Computed values

HSE06 hybrid DFT predicts that the N–Ti complex (N_i–Ti_Hf) in baddeleyite-type HfO2 (charge 0, spin 1/2, about C1 symmetry, nucleus: Hf with 7 O at 2.05 to 2.54 Å and 1 N at 2.45 Å, 2.45 Å from the atom with the most spin) (remark: hardly checked against measurements for such a metal; this charge is never the stable one; the isotropic part lacks core polarization) has an isotropic hyperfine coupling constant of ¹⁷⁷Hf of 4.92 MHz and an axial part (A∥ − A_iso)/2 of the ¹⁷⁷Hf hyperfine tensor of 2.27 MHz.